{"formula": "short-circuited Ir/o-Hf₀.₅Zr₀.₅O₂/Ir heterostructure (polar Pca2_1 phase, all layers (111)-oriented)", "case": "6 cation planes thick, ordered alloy, fcc Ir strained to fit the film, abrupt single-domain model, polarization counted from cubic fluorite, with 1/2 O added and 1/2 H added for each outermost cation at its top interface, polarized away from the top interface, at the interface that the polarization points toward", "xc": "r2SCAN+rVV10", "remark": "not checked against measurements", "distance from the film's outermost cations to the electrode's first plane [Å]": 2.79, "buckling of the electrode's first plane [Å]": 0.17, "Bader charge of the nearer half of the electrode [e/nm²]": -1.27, "mean Bader charge of the film's outermost O [e]": -1.24, "greatest height of the film's O beyond its outermost cations [Å]": 0.80}